Compound & Symmetry & System & Method & Remark & Result \\
\hline
BeS & P4$_2$/mnm, #136 & absolute temperature 300 K & r2SCAN & - & phonon frequency at which cumulative κ$_{lat}$ reaches 50% of the total 134 cm^-1; phonon frequency at which cumulative κ$_{lat}$ reaches 90% of the total 251 cm^-1 \\
monoclinic CaSi$_2$O$_5$ & - & - & r2SCAN & - & vib. free energy (50 K) 94 meV atom⁻¹; vib. free energy (100 K) 93 meV atom⁻¹; vib. free energy (200 K) 89 meV atom⁻¹; vib. free energy (298 K) 79 meV atom⁻¹; vib. free energy (600 K) 18 meV atom⁻¹; vib. free energy (1000 K) -115 meV atom⁻¹ \\
BaRhAsO$_6$ & P312, #149 & absolute temperature 600 K & r2SCAN & - & lattice thermal conductivity (κ$_l$) along [100] 4.1 W/m·K; lattice thermal conductivity along the b axis 4.1 W/m·K; κ$_L$ along c 1.9 W/m·K \\
TaNiGa & F$\bar{4}$3m, #216 & - & r2SCAN & - & Ta root mean square displacement (1D RMSD) at 298 K 0.056 Å; Ni root mean square displacement (1D RMSD) at 298 K 0.059 Å; Ga root mean square displacement (1D RMSD) at 298 K 0.063 Å \\
Sr2GeO4 & Fddd & - & r2SCAN & without LO-TO splitting & highest optical phonon frequency at Γ 746 cm^-1 \\
MgHgS$_2$ & P3m1, #156 & absolute temperature 300 K & r2SCAN & - & phonon frequency at which cumulative κ$_{lat}$ reaches 50% of the total 98 cm^-1; phonon frequency at which cumulative κ$_{lat}$ reaches 90% of the total 149 cm^-1 \\
LaPdSn & P$\bar{6}$2m, #189 & - & r2SCAN & - & La root mean square displacement (1D RMSD) at 0 K 0.036 Å; Pd root mean square displacement (1D RMSD) at 0 K 0.043 Å; Sn root mean square displacement (1D RMSD) at 0 K 0.038 Å \\
Mg$_4$MnO$_5$ & C2/m, #12 & - & r2SCAN+U & without LO-TO splitting & highest optical phonon frequency at Γ 598 cm^-1 \\